First-principles data

| compound | symmetry | system | theory | strain energy [meV per atom] | longitudinal stress in uniaxial tension (+) or compression (−) [GPa] |
|---|---|---|---|---|---|
| trigonal CaMg2P2 | P-3m1 | -3.6% strain along [0001], no Poisson relaxation | DFT-r2SCAN | 9.880 | -4.109 |
| rhombohedral InGaZnO4 | R3m | uniaxial strain ∥ [1-100]: +1.5% | DFT-r2SCAN | 1.355 | 2.494 |